Relaxed structures from a DFT study of interstitial H near the interface of amorphous Al2O3 on bixbyite In2O3(001)

They can include metastable forms and reference structures, such as a clean host or a free molecule. Learned potentials proposed many of the starting structures, and made any amorphous part.

A periodic cell (Al44HIn48O138, charge -1), relaxed in r2SCAN:
231
Lattice="10.1571 0 0 0 10.1571 0 0 0 26.5713" pbc="T T T"
O 9.574 3.284 0.017
O 6.43 3.98 0.156
O 1.882 4.49 0.283
O 3.888 9.485 0.327
In 2.729 7.788 0.957
In 7.858 2.663 1.1
In 0.241 9.848 1.053
In 0.044 5.016 1.23
In 5.306 0.526 1.258
In 2.687 2.803 1.266
In 5.369 5.443 1.253
In 7.791 7.647 1.272
O 9.331 1.232 2.068
O 1.462 6.482 2.116
O 6.391 9.05 2.113
O 4.204 4.037 2.233
H 9.262 6.236 2.35
O 4.105 6.826 2.345
O 1.746 9.195 2.401
O 3.662 1.342 2.549
O 9.14 8.731 2.526
O 6.483 1.684 2.635
O 8.643 3.918 2.576
O 6.778 6.296 2.558
O 1.357 3.68 2.726
In 7.845 0.124 3.322
In 2.733 5.263 3.332
In 0.505 7.695 3.602
In 9.978 2.64 3.687
In 5.556 7.763 3.669
In 4.941 2.675 3.76
In 2.67 0.143 3.988
In 7.865 5.231 4.041
O 1.361 1.694 4.843
O 6.459 3.679 4.841
O 4.024 8.723 4.768
O 8.754 1.251 4.891
O 3.686 4.136 4.922
O 1.747 6.335 4.9
O 9.141 6.835 4.872
O 6.805 9.197 4.867
O 1.26 9.09 5.201
O 4.108 1.335 5.284
O 9.234 4.034 5.298
O 6.356 6.44 5.255
In 0.168 0.475 6.219
In 2.699 2.705 6.221
In 7.793 2.699 6.227
In 5.252 4.903 6.236
In 0.173 5.59 6.242
In 2.679 7.776 6.209
In 7.769 7.782 6.224
In 5.241 9.965 6.204
O 6.348 1.361 7.191
O 1.289 4.046 7.222
O 4.114 6.438 7.203
O 9.199 9.121 7.205
O 1.727 1.279 7.588
O 6.812 4.12 7.578
O 8.744 6.363 7.593
O 6.422 8.755 7.64
O 3.65 9.204 7.552
O 9.127 1.725 7.652
O 4.037 3.663 7.681
O 1.356 6.82 7.672
In 7.765 0.17 8.406
In 2.7 5.241 8.434
In 4.869 7.795 8.748
In 0.507 2.703 8.759
In 5.581 2.702 8.773
In 9.957 7.782 8.774
In 2.684 0.166 9.105
In 7.773 5.248 9.103
O 6.417 6.83 9.848
O 4.02 1.736 9.936
O 9.124 3.663 9.877
O 1.331 8.764 9.9
O 6.796 1.281 9.953
O 1.722 4.132 9.994
O 3.638 6.385 9.973
O 8.723 9.218 9.953
O 6.37 4.066 10.318
O 4.091 9.154 10.326
O 1.254 1.365 10.364
O 9.193 6.44 10.358
In 5.195 0.538 11.328
In 2.679 2.684 11.346
In 7.785 2.713 11.281
In 0.141 4.878 11.303
In 5.249 5.612 11.281
In 2.683 7.824 11.301
In 7.727 7.799 11.285
In 0.12 10 11.31
O 4.138 4.039 12.174
O 6.279 9.139 12.24
O 1.232 6.433 12.34
O 9.177 1.375 12.383
O 6.42 1.82 12.645
O 8.746 4.124 12.644
O 6.795 6.375 12.614
O 4.024 6.881 12.69
O 9.094 8.774 12.657
O 1.679 9.19 12.67
O 3.617 1.309 12.849
O 1.354 3.651 12.759
In 7.671 0.136 13.434
In 2.728 5.277 13.377
In 0.399 7.737 13.806
In 4.914 2.746 13.858
In 9.981 2.738 13.92
In 5.508 7.757 13.933
In 7.858 5.318 14.152
In 2.554 0.071 14.284
O 3.804 4.256 14.815
O 8.906 6.991 14.876
O 6.971 8.972 14.892
O 4.147 9.044 15.004
O 1.052 1.42 15.081
O 6.701 3.58 15.087
O 8.669 1.135 15.205
O 5.785 1.247 15.205
O 2.113 6.302 15.234
O 9.324 4.173 15.336
O 6.086 6.154 15.255
O 1.096 8.913 15.45
Al 7.237 2.008 15.784
Al 7.994 8.084 15.954
Al 4.764 0.14 16.091
Al 10.126 0.185 16.095
O 3.329 1.17 16.265
Al 6.015 4.75 16.262
Al 3.041 4.942 16.28
O 1.585 3.882 16.409
Al 1.903 2.102 16.725
Al 0.039 4.788 16.718
Al 1.664 7.322 16.663
O 9.128 9.075 16.927
O 4.617 4.1 17.121
O 0.104 6.518 17.196
O 7.455 4.885 17.388
O 7.056 7.611 17.356
O 0.617 1.092 17.53
O 7.286 2.066 17.548
O 2.844 6.14 17.624
O 5.564 9.898 17.58
O 1.455 8.515 18.026
O 9.746 3.943 18.305
Al 7.984 3.476 18.409
Al 7.585 6.329 18.401
Al 9.858 8.148 18.367
O 2.434 2.788 18.459
Al 4.156 3.204 18.559
Al 5.84 8.298 18.576
Al 6.497 0.817 18.711
O 4.127 8.008 18.975
Al 0.748 0.722 19.272
Al 1.078 3.607 19.343
O 4.997 1.815 19.37
Al 3.315 6.218 19.398
O 6.192 6.598 19.384
O 8.893 6.966 19.446
Al 2.592 8.733 19.356
O 6.809 9.413 19.59
O 9.732 9.552 19.606
O 6.911 3.914 19.707
O 4.263 4.569 19.655
O 2.447 0.288 19.753
O 7.705 1.455 20.024
O 0.29 2.211 20.161
O 1.845 4.928 20.199
O 2.095 7.353 20.311
Al 5.932 5.331 20.59
Al 8.228 9.852 20.655
Al 3.925 1.024 20.776
Al 6.485 2.575 20.91
O 4.28 6.278 21.204
Al 8.559 6.804 21.259
Al 3.7 4.249 21.422
O 3.095 2.493 21.5
Al 9.263 2.287 21.567
Al 1.652 6.182 21.645
O 5.534 1.236 21.729
O 7.303 5.689 21.708
O 5.447 3.953 21.776
O 7.883 8.397 21.773
O 3.721 9.52 21.762
O 9.17 0.558 22.012
O 10.043 6.137 21.999
O 7.75 2.957 22.098
Al 3.976 7.737 22.187
O 0.142 3.415 22.49
O 2.478 4.692 22.64
Al 1.821 2.883 22.814
O 1.49 0.999 22.937
O 2.394 7.372 22.866
Al 6.925 4.245 23.084
Al 2.927 0.014 23.205
Al 6.918 8.345 23.314
Al 0 0.116 23.412
Al 9.95 4.975 23.407
Al 5.731 1.215 23.48
O 5.207 7.783 23.466
O 0.112 8.608 23.944
O 6.907 10.06 23.966
O 4.105 0.948 24.112
O 8.409 4.707 24.14
O 6.098 5.424 24.121
O 6.145 2.764 24.161
O 7.942 7.435 24.372
O 0.869 5.889 24.537
O 1.637 3.183 24.588
Al 1.751 7.724 24.557
O 2.498 9.375 24.662
O 9.486 1.094 24.792
Al 4.813 6.351 24.897
Al 2.296 4.888 25.201
Al 7.469 5.879 25.202
O 4.082 4.584 25.294
Al 7.929 0.346 25.389
Al 9.432 7.809 25.378
O 3.129 6.82 25.456
Al 0.456 2.311 25.607
Al 5.241 3.265 25.592
Al 3.228 0.506 25.756
O 6.015 6.711 26.255
O 0.878 8.083 26.316
O 8.623 9.16 26.326
O 4.201 2.009 26.442
O 8.781 6.368 26.427
O 1.592 1.202 26.523
O 6.914 1.168 26.499

A periodic cell (Al44HIn48O138, charge -1), relaxed in r2SCAN:
231
Lattice="10.1571 0 0 0 10.1571 0 0 0 26.5713" pbc="T T T"
O 6.463 3.988 0.16
O 1.976 4.528 0.288
O 3.804 9.474 0.404
In 0.062 5.027 1.033
In 2.67 7.749 0.967
In 7.396 7.96 1.006
In 7.898 2.721 1.138
In 0.212 9.873 1.104
In 5.343 0.522 1.198
In 2.706 2.779 1.245
In 5.378 5.415 1.303
O 9.323 1.283 2.145
O 4.194 4.032 2.248
O 1.175 6.442 2.163
O 3.991 6.782 2.363
O 1.691 9.167 2.434
O 6.212 9.187 2.383
O 3.668 1.328 2.549
O 8.757 4.182 2.482
O 6.797 6.423 2.506
O 9.007 8.697 2.451
O 6.515 1.768 2.614
O 1.388 3.627 2.701
In 2.64 5.248 3.319
In 7.804 0.139 3.377
In 0.421 7.781 3.634
In 9.977 2.7 3.689
In 5.5 7.751 3.726
In 4.921 2.662 3.75
In 2.664 0.155 3.99
In 7.783 5.266 4.031
O 1.343 1.704 4.849
O 6.437 3.695 4.825
O 9.09 6.829 4.828
O 3.985 8.726 4.803
O 8.738 1.292 4.901
O 3.649 4.141 4.921
O 1.708 6.363 4.89
O 6.809 9.211 4.972
O 1.227 9.114 5.216
O 4.098 1.338 5.295
O 9.191 4.053 5.264
O 6.315 6.437 5.263
In 0.144 0.5 6.23
In 2.679 2.707 6.224
In 7.766 2.712 6.232
In 5.207 4.895 6.24
In 0.149 5.593 6.221
In 2.646 7.781 6.221
In 5.219 9.97 6.238
In 7.746 7.784 6.25
O 6.33 1.373 7.207
O 1.256 4.051 7.215
O 4.087 6.439 7.21
O 9.189 9.126 7.215
O 1.71 1.285 7.599
O 6.785 4.13 7.573
O 8.726 6.36 7.577
O 3.625 9.202 7.569
O 9.104 1.737 7.659
O 4.012 3.661 7.691
O 1.328 6.817 7.668
O 6.402 8.755 7.688
In 7.75 0.172 8.418
In 2.672 5.241 8.438
In 0.493 2.704 8.768
In 5.561 2.702 8.784
In 4.847 7.788 8.767
In 9.942 7.784 8.779
In 2.665 0.163 9.118
In 7.758 5.244 9.104
O 4.007 1.728 9.943
O 9.107 3.661 9.881
O 6.402 6.816 9.857
O 1.318 8.755 9.909
O 6.782 1.277 9.964
O 1.706 4.125 9.996
O 3.62 6.376 9.98
O 8.711 9.214 9.962
O 6.359 4.058 10.32
O 4.074 9.147 10.341
O 1.238 1.36 10.373
O 9.182 6.433 10.351
In 5.185 0.527 11.337
In 7.775 2.705 11.289
In 0.128 4.872 11.31
In 5.237 5.6 11.29
In 2.671 7.814 11.313
In 7.715 7.789 11.291
In 0.109 9.99 11.321
In 2.669 2.675 11.354
O 4.13 4.026 12.178
O 6.27 9.126 12.248
O 1.222 6.421 12.348
O 9.166 1.363 12.39
O 8.741 4.111 12.649
O 6.79 6.361 12.62
O 6.413 1.808 12.652
O 4.017 6.866 12.697
O 9.085 8.76 12.663
O 1.67 9.18 12.678
O 1.345 3.64 12.762
O 3.611 1.294 12.855
In 7.661 0.121 13.445
In 2.721 5.26 13.386
In 0.391 7.727 13.814
In 4.911 2.726 13.87
In 9.98 2.719 13.928
In 5.506 7.733 13.943
In 7.856 5.3 14.16
In 2.556 0.052 14.295
O 3.799 4.229 14.817
O 8.906 6.971 14.882
O 6.971 8.948 14.9
O 4.149 9.02 15.011
O 1.053 1.401 15.087
O 6.705 3.556 15.096
O 8.671 1.113 15.211
O 5.79 1.22 15.209
O 2.124 6.279 15.243
O 9.329 4.156 15.339
O 6.085 6.126 15.263
O 1.099 8.894 15.454
Al 7.239 1.983 15.793
Al 7.997 8.064 15.963
Al 4.772 0.113 16.1
Al 10.131 0.164 16.102
O 3.335 1.144 16.267
Al 6.027 4.725 16.276
Al 3.048 4.913 16.288
O 1.59 3.857 16.414
Al 1.91 2.077 16.733
Al 0.045 4.762 16.725
Al 1.674 7.293 16.671
O 9.134 9.051 16.933
O 4.625 4.07 17.124
O 0.112 6.493 17.2
O 7.468 4.855 17.396
O 7.066 7.578 17.363
O 0.625 1.065 17.538
O 7.294 2.038 17.555
O 2.853 6.11 17.631
O 5.579 9.866 17.585
O 1.467 8.489 18.027
O 9.758 3.915 18.312
Al 7.998 3.443 18.417
Al 7.601 6.299 18.41
Al 9.87 8.122 18.371
O 2.445 2.761 18.462
Al 4.168 3.174 18.566
Al 5.853 8.265 18.585
Al 6.508 0.784 18.722
O 4.14 7.976 18.977
Al 0.758 0.691 19.28
O 5.003 1.779 19.367
Al 1.091 3.578 19.351
Al 3.334 6.188 19.404
O 6.208 6.567 19.392
Al 2.604 8.702 19.361
O 8.909 6.939 19.453
O 6.82 9.377 19.603
O 9.742 9.52 19.608
O 6.923 3.883 19.712
O 4.279 4.538 19.661
O 2.458 0.256 19.76
O 7.713 1.421 20.026
O 0.305 2.182 20.168
O 1.863 4.892 20.213
O 2.105 7.316 20.305
Al 5.954 5.3 20.6
Al 8.24 9.815 20.667
Al 3.942 0.994 20.779
Al 6.51 2.548 20.92
O 4.301 6.248 21.209
Al 8.582 6.774 21.266
Al 3.723 4.218 21.43
O 3.116 2.464 21.504
Al 9.296 2.252 21.585
Al 1.672 6.151 21.647
O 5.55 1.213 21.73
O 7.336 5.649 21.711
O 5.471 3.925 21.784
O 7.908 8.358 21.804
O 3.745 9.488 21.764
O 9.201 0.518 22
O 10.064 6.104 22.005
O 7.784 2.932 22.099
Al 4.008 7.707 22.197
O 0.172 3.382 22.506
O 2.505 4.662 22.655
Al 1.851 2.848 22.825
O 1.516 0.963 22.942
O 2.417 7.338 22.858
Al 6.961 4.215 23.093
Al 2.955 10.137 23.21
Al 0.02 0.074 23.409
Al 9.97 4.942 23.41
Al 6.951 8.314 23.362
Al 5.752 1.184 23.48
O 5.239 7.748 23.472
O 0.142 8.565 23.949
O 6.947 10.049 23.953
O 4.13 0.91 24.125
O 6.149 5.403 24.114
O 6.181 2.732 24.157
O 8.443 4.679 24.175
O 0.881 5.834 24.548
O 7.96 7.422 24.47
O 1.679 3.145 24.601
Al 1.779 7.678 24.551
O 9.491 1.117 24.723
O 2.526 9.331 24.661
Al 4.828 6.277 24.876
O 4.12 4.513 25.243
Al 2.351 4.861 25.169
Al 7.488 5.827 25.259
Al 7.944 0.357 25.39
O 3.156 6.75 25.415
Al 9.486 7.795 25.427
Al 0.468 2.263 25.564
Al 5.291 3.226 25.596
Al 3.223 0.457 25.767
O 5.973 6.592 26.263
O 0.95 7.977 26.298
O 8.848 9.27 26.287
O 4.229 1.973 26.443
O 1.585 1.176 26.524
O 6.996 1.261 26.501
H 6.419 9.025 26.454
O 9.616 3.252 26.564
O 8.769 6.393 26.551

A periodic cell (Al44HIn48O138, charge -1), relaxed in r2SCAN:
231
Lattice="10.1571 0 0 0 10.1571 0 0 0 26.5713" pbc="T T T"
O 9.591 3.219 0
O 6.408 4.001 0.151
O 1.956 4.422 0.306
O 3.853 9.49 0.347
In 2.669 7.78 0.942
In 7.833 2.715 1.105
In 0.095 4.958 1.121
In 0.298 9.982 1.139
In 5.284 0.588 1.237
In 7.64 7.787 1.159
In 5.342 5.429 1.287
In 2.571 2.676 1.386
O 9.166 1.27 2.083
O 1.209 6.481 2.102
O 6.311 9.109 2.127
H 1.374 1.427 2.174
O 4.151 4.029 2.246
O 4.021 6.811 2.345
O 1.762 9.115 2.438
O 8.704 4.155 2.469
O 6.797 6.366 2.53
O 9.1 8.712 2.476
O 3.798 1.299 2.617
O 6.502 1.777 2.627
O 1.299 3.83 2.797
In 7.795 0.151 3.325
In 2.679 5.305 3.328
In 9.981 2.661 3.644
In 0.485 7.779 3.635
In 5.51 7.791 3.665
In 4.933 2.703 3.777
In 2.634 0.201 3.969
In 7.796 5.241 4.056
O 6.446 3.709 4.846
O 9.105 6.834 4.801
O 4 8.758 4.771
O 8.745 1.284 4.879
O 1.343 1.747 4.872
O 3.667 4.183 4.935
O 1.729 6.402 4.891
O 6.782 9.217 4.862
O 6.317 6.466 5.242
O 1.24 9.148 5.215
O 4.085 1.377 5.322
O 9.203 4.048 5.262
In 0.151 0.524 6.228
In 2.683 2.742 6.234
In 7.785 2.718 6.226
In 5.22 4.931 6.248
In 0.157 5.604 6.205
In 2.662 7.819 6.214
In 7.751 7.804 6.203
In 5.213 9.995 6.205
O 6.338 1.384 7.189
O 1.258 4.079 7.221
O 4.091 6.47 7.207
O 9.177 9.142 7.185
O 1.71 1.31 7.608
O 6.794 4.143 7.569
O 8.726 6.381 7.554
O 6.403 8.773 7.629
O 3.634 9.231 7.561
O 9.108 1.749 7.659
O 4.017 3.697 7.7
O 1.331 6.844 7.653
In 7.746 0.185 8.4
In 2.672 5.272 8.435
In 4.856 7.818 8.75
In 0.495 2.724 8.767
In 5.565 2.721 8.773
In 9.939 7.803 8.756
In 2.668 0.186 9.113
In 7.763 5.266 9.089
O 6.405 6.844 9.839
O 4.009 1.751 9.938
O 9.108 3.682 9.874
O 1.315 8.777 9.896
O 8.71 9.232 9.944
O 6.782 1.295 9.951
O 1.708 4.15 9.995
O 3.624 6.403 9.973
O 6.362 4.082 10.311
O 9.182 6.454 10.336
O 4.078 9.169 10.33
O 1.24 1.382 10.376
In 5.185 0.55 11.329
In 2.669 2.698 11.348
In 7.773 2.726 11.278
In 0.126 4.894 11.301
In 5.237 5.623 11.275
In 2.67 7.837 11.301
In 7.716 7.81 11.278
In 0.107 10.01 11.309
O 4.131 4.049 12.172
O 6.271 9.148 12.238
O 1.221 6.443 12.336
O 9.163 1.383 12.382
O 6.412 1.83 12.644
O 8.738 4.133 12.639
O 6.787 6.383 12.608
O 4.014 6.889 12.688
O 9.083 8.78 12.651
O 1.668 9.199 12.669
O 3.61 1.316 12.85
O 1.344 3.663 12.758
In 7.66 0.142 13.436
In 2.72 5.284 13.374
In 0.388 7.745 13.803
In 4.907 2.749 13.86
In 9.976 2.74 13.916
In 5.503 7.758 13.93
In 7.849 5.321 14.149
In 2.552 0.072 14.284
O 3.799 4.259 14.811
O 8.9 6.992 14.872
O 6.966 8.97 14.893
O 4.144 9.041 15.002
O 1.046 1.419 15.076
O 6.696 3.58 15.089
O 8.664 1.134 15.205
O 5.784 1.243 15.203
O 2.105 6.299 15.23
O 9.317 4.175 15.33
O 6.084 6.154 15.255
O 1.093 8.912 15.447
Al 7.232 2.008 15.785
Al 7.988 8.081 15.956
Al 4.766 0.135 16.091
Al 10.122 0.181 16.092
O 3.328 1.165 16.258
Al 6.012 4.75 16.264
Al 3.035 4.936 16.276
O 1.579 3.877 16.405
Al 1.901 2.095 16.72
Al 0.033 4.783 16.714
Al 1.661 7.318 16.659
O 9.126 9.069 16.925
O 4.613 4.095 17.12
O 0.1 6.513 17.193
O 7.447 4.88 17.393
O 7.059 7.602 17.363
O 0.617 1.082 17.525
O 7.281 2.063 17.55
O 2.842 6.135 17.616
O 5.569 9.89 17.58
O 1.456 8.507 18.023
O 9.738 3.932 18.295
O 2.433 2.777 18.449
Al 7.979 3.47 18.412
Al 7.59 6.321 18.41
Al 9.86 8.137 18.365
Al 4.152 3.196 18.557
Al 5.843 8.289 18.581
Al 6.498 0.813 18.714
O 4.131 7.992 18.964
Al 0.75 0.707 19.265
Al 1.071 3.596 19.327
O 4.996 1.805 19.361
Al 3.304 6.199 19.393
O 6.206 6.596 19.401
Al 2.599 8.721 19.352
O 8.902 6.953 19.455
O 6.807 9.409 19.599
O 9.73 9.539 19.599
O 2.451 0.275 19.749
O 6.917 3.914 19.721
O 4.26 4.554 19.66
O 7.708 1.456 20.026
O 0.291 2.198 20.148
O 1.825 4.937 20.156
O 2.101 7.346 20.309
Al 5.941 5.335 20.611
Al 8.229 9.833 20.657
Al 3.934 1.01 20.764
Al 6.492 2.576 20.922
O 4.295 6.268 21.206
Al 8.573 6.786 21.27
Al 3.72 4.229 21.425
Al 9.255 2.273 21.549
O 3.102 2.476 21.489
Al 1.654 6.161 21.627
O 5.536 1.234 21.724
O 7.316 5.677 21.733
O 5.458 3.95 21.793
O 7.893 8.376 21.795
O 3.736 9.502 21.753
O 9.175 0.541 21.988
O 10.053 6.123 22.017
O 7.753 2.943 22.116
Al 3.983 7.719 22.201
O 0.137 3.404 22.462
O 2.465 4.674 22.595
Al 1.816 2.875 22.787
O 1.488 0.989 22.941
O 2.402 7.322 22.862
Al 6.946 4.234 23.116
Al 2.936 0.013 23.183
Al 6.936 8.313 23.346
Al 10.148 0.104 23.395
Al 9.984 4.952 23.422
Al 5.725 1.211 23.477
O 5.22 7.747 23.482
O 0.123 8.607 23.948
O 6.887 10.04 23.968
O 4.092 0.971 24.098
O 6.146 2.754 24.174
O 8.447 4.691 24.179
O 6.147 5.426 24.162
O 7.964 7.428 24.444
Al 1.768 7.697 24.548
O 1.605 3.215 24.552
O 0.886 5.873 24.571
O 2.583 9.3 24.606
O 9.426 1.118 24.712
Al 4.83 6.341 24.902
O 4.095 4.573 25.231
Al 2.317 4.86 25.22
Al 7.507 5.853 25.254
Al 7.911 0.381 25.372
Al 9.466 7.849 25.421
Al 0.442 2.273 25.522
O 3.141 6.791 25.486
Al 5.211 3.239 25.601
Al 3.211 0.472 25.726
O 1.547 1.097 26.304
O 6.023 6.723 26.296
O 0.902 8.104 26.299
O 8.626 9.21 26.322
O 6.891 1.202 26.48
O 4.148 2.007 26.459
O 8.802 6.378 26.544

A periodic cell (Al44HIn48O138, net moment 1 μB), relaxed in r2SCAN:
231
Lattice="10.1571 0 0 0 10.1571 0 0 0 26.5713" pbc="T T T"
O 9.618 3.204 -0.001
O 6.508 4.082 0.059
O 2.023 4.449 0.22
O 8.555 6.03 0.249
O 3.878 9.468 0.336
In 2.666 7.768 0.941
H 8.136 5.529 0.981
In 7.875 2.695 1.13
In 7.508 7.874 1.107
In 0.203 9.871 1.104
In 0.237 4.834 1.172
In 5.266 0.599 1.256
In 2.739 2.762 1.254
In 5.315 5.454 1.259
O 9.303 1.269 2.116
O 1.23 6.44 2.11
O 4.216 4.026 2.232
O 6.258 9.142 2.162
O 4.004 6.803 2.339
O 9.046 8.673 2.418
O 1.712 9.159 2.386
O 8.723 4.174 2.452
O 6.802 6.363 2.479
O 3.658 1.333 2.555
O 6.501 1.767 2.613
O 1.378 3.638 2.686
In 7.809 0.143 3.36
In 2.691 5.263 3.357
In 0.461 7.757 3.64
In 9.974 2.677 3.726
In 5.504 7.765 3.697
In 4.924 2.68 3.796
In 2.656 0.149 4.01
In 7.777 5.245 4.07
O 1.351 1.707 4.837
O 6.449 3.69 4.836
O 9.093 6.824 4.793
O 3.984 8.729 4.767
O 8.736 1.278 4.888
O 3.66 4.14 4.917
O 1.712 6.366 4.874
O 6.779 9.195 4.862
O 9.203 4.043 5.248
O 6.311 6.444 5.229
O 1.227 9.111 5.191
O 4.093 1.338 5.283
In 0.151 0.492 6.245
In 0.15 5.592 6.235
In 2.655 7.786 6.231
In 7.75 7.787 6.228
In 5.217 9.973 6.234
In 2.683 2.705 6.25
In 7.772 2.707 6.257
In 5.219 4.91 6.265
O 6.329 1.371 7.196
O 1.259 4.051 7.212
O 4.09 6.449 7.203
O 9.179 9.12 7.192
O 1.711 1.281 7.592
O 6.793 4.135 7.571
O 8.724 6.36 7.555
O 6.403 8.755 7.635
O 3.629 9.212 7.555
O 9.11 1.732 7.654
O 4.019 3.67 7.686
O 1.33 6.822 7.656
In 7.746 0.171 8.421
In 2.675 5.248 8.449
In 0.493 2.707 8.779
In 5.562 2.708 8.796
In 4.856 7.798 8.766
In 9.944 7.788 8.777
In 2.671 0.168 9.123
In 7.765 5.253 9.107
O 6.411 6.831 9.847
O 4.007 1.737 9.945
O 9.109 3.668 9.88
O 1.322 8.761 9.905
O 6.785 1.283 9.961
O 1.708 4.131 9.997
O 3.628 6.386 9.977
O 8.715 9.219 9.952
O 6.363 4.068 10.319
O 9.187 6.441 10.343
O 4.083 9.154 10.332
O 1.244 1.367 10.37
In 5.188 0.535 11.339
In 7.78 2.715 11.291
In 0.134 4.884 11.311
In 5.244 5.611 11.29
In 2.675 7.824 11.312
In 7.719 7.799 11.289
In 0.112 10.001 11.318
In 2.672 2.683 11.359
O 4.136 4.036 12.181
O 6.273 9.135 12.251
O 9.174 1.375 12.393
O 1.226 6.432 12.351
O 6.796 6.372 12.619
O 6.419 1.817 12.653
O 8.75 4.123 12.652
O 4.021 6.88 12.698
O 9.086 8.772 12.66
O 1.673 9.192 12.68
O 1.355 3.652 12.769
O 3.619 1.305 12.861
In 7.668 0.134 13.44
In 2.729 5.274 13.384
In 0.393 7.742 13.807
In 4.918 2.745 13.863
In 9.986 2.733 13.926
In 5.51 7.755 13.937
In 7.87 5.321 14.155
In 2.565 0.063 14.291
O 3.823 4.264 14.823
O 8.915 6.99 14.894
O 6.969 8.975 14.905
O 4.151 9.035 15.025
O 1.066 1.414 15.093
O 6.716 3.579 15.09
O 8.681 1.129 15.216
O 5.795 1.248 15.221
O 9.338 4.171 15.349
O 6.105 6.164 15.269
O 2.121 6.289 15.252
O 1.105 8.901 15.465
Al 7.25 2.007 15.787
Al 7.994 8.084 15.96
Al 4.779 0.135 16.102
Al 10.133 0.181 16.099
O 3.348 1.164 16.291
Al 6.022 4.748 16.253
Al 3.053 4.943 16.285
O 1.603 3.877 16.435
Al 1.916 2.091 16.726
Al 0.06 4.791 16.723
Al 1.675 7.332 16.658
O 9.134 9.07 16.94
O 4.633 4.099 17.125
O 0.12 6.521 17.216
O 7.46 4.882 17.392
O 7.066 7.612 17.374
O 0.629 1.082 17.538
O 7.306 2.061 17.557
O 2.863 6.14 17.638
O 5.579 9.893 17.6
O 1.468 8.514 18.039
O 9.764 3.949 18.322
Al 8.001 3.48 18.401
Al 7.592 6.321 18.402
Al 9.871 8.129 18.361
O 2.458 2.77 18.475
Al 4.175 3.196 18.552
Al 5.858 8.297 18.586
Al 6.526 0.81 18.713
O 4.149 7.999 19.001
Al 0.762 0.695 19.268
Al 1.1 3.585 19.343
O 5.029 1.82 19.387
Al 3.382 6.229 19.386
O 6.212 6.592 19.407
Al 2.6 8.711 19.367
O 8.901 6.949 19.457
O 6.82 9.402 19.62
O 9.745 9.525 19.625
O 6.937 3.908 19.718
O 4.29 4.566 19.651
O 2.463 0.265 19.774
O 7.729 1.447 20.036
O 0.309 2.188 20.157
O 1.883 4.857 20.276
O 2.116 7.31 20.308
Al 5.947 5.304 20.588
Al 8.237 9.822 20.665
Al 3.934 1.008 20.765
Al 6.477 2.556 20.898
O 4.305 6.252 21.221
Al 8.572 6.772 21.249
Al 3.689 4.241 21.409
Al 9.24 2.281 21.508
O 3.111 2.477 21.494
Al 1.663 6.15 21.639
O 5.538 1.206 21.726
O 7.313 5.669 21.738
O 5.447 3.934 21.781
O 7.912 8.35 21.84
O 3.744 9.476 21.772
O 9.149 0.562 21.994
O 10.051 6.108 22.008
O 7.748 2.948 22.091
Al 4.008 7.709 22.189
O 0.14 3.377 22.485
O 2.508 4.66 22.706
Al 1.827 2.846 22.779
O 1.514 0.97 22.9
O 2.422 7.327 22.869
Al 6.93 4.231 23.058
Al 2.927 10.119 23.197
Al 0.009 0.145 23.34
Al 9.941 4.933 23.397
Al 6.968 8.247 23.386
Al 5.724 1.161 23.465
O 5.234 7.733 23.5
O 0.114 8.629 23.819
O 6.91 9.999 23.984
O 4.11 0.881 24.119
O 6.117 5.4 24.134
O 6.168 2.705 24.152
O 8.421 4.643 24.179
O 0.875 5.827 24.536
O 7.992 7.32 24.549
Al 1.775 7.652 24.539
O 1.672 3.103 24.568
O 2.464 9.333 24.659
O 9.498 1.079 24.75
Al 4.818 6.358 24.874
Al 2.336 4.805 25.087
O 4.119 4.579 25.247
Al 9.468 8.019 25.247
Al 7.911 0.437 25.345
Al 7.43 5.685 25.299
O 3.142 6.816 25.469
Al 0.491 2.242 25.571
Al 5.274 3.266 25.556
Al 3.228 0.456 25.738
O 0.79 8.002 26.247
O 5.995 6.747 26.272
O 8.585 9.206 26.275
O 4.23 2.009 26.415
O 1.598 1.149 26.521
O 6.931 1.216 26.51
